Simulation summary

Within transition-state theory on r²SCAN+rVV10, an isolated Mg adatom at the A-type step (square microfacet) of Os(0001) (remark: this method missed its lab check on barriers) is found to have a rate constant k(25 °C) per path for hops along the step's lower edge of 1e+06 s⁻¹, a rate constant k(100 °C) per path for hops along the step's lower edge of 2.2e+07 s⁻¹, a rate constant k(250 °C) per path for hops along the step's lower edge of 7.7e+08 s⁻¹ and a rate constant k(400 °C) per path for hops along the step's lower edge of 5.4e+09 s⁻¹. Within HSE06 on r²SCAN geometries, an H atom (neighbours Ga at 1.55 Å (which has 3 O); nearest O at 2.49 and 2.55 Å) at an O vacancy holding one H (charge +1; as H on metal; the missing O was bonded to 1 In and 2 Ga; nearest metals Ga at 1.7 Å, In at 2.2 Å, Ga at 2.8 Å, Ga at 3.0 Å and Ga at 3.3 Å) in non-crystalline In-Ga oxide of metal composition In:Ga = 1:5 (remark: such values missed their lab check, which had only other elements; a learned potential made the glass; includes a lasting rearrangement of the glass) is found to have a NQCC C_Q for ²H of 0.076 MHz and a η_Q of 0.07. A Zn atom (bonded to 4 O; 3.82 Å from the defect) at an O vacancy with one H 4.2 Å away (charge -1; as H on metal; the missing O was bonded to 1 Ga and 3 Zn; the metals nearest to the vacant site are Zn at 1.4 Å, Zn at 1.4 Å, Zn at 1.6 Å, Zn at 3.4 Å and Zn at 3.4 Å) in non-crystalline In–Ga–Zn oxide with [In]:[Ga]:[Zn] = 1:3:6 was studied in HSE06 on r²SCAN geometries (remark: such values missed their lab check; a learned potential made the glass; metals trap two of the electrons, and in HSE06 such forms are almost never as stable as charge +1), where its C_Q(⁶⁷Zn) equals -16.5 MHz. A defect pair of Hf incorporated on the La sublattice and interstitial O in hexagonal La2O3 (charge -1, atom: Hf with 5 O at 1.95 to 2.20 Å, part of the defect) was studied in HSE06 ΔSCF on r²SCAN geometries (remark: such values missed their lab check, which had only other elements; the frozen core may make Hf's shifts 10 to 20% too large), where its ΔE_B(Hf 4f) relative to Hf_La (q = +1) equals -0.76 eV.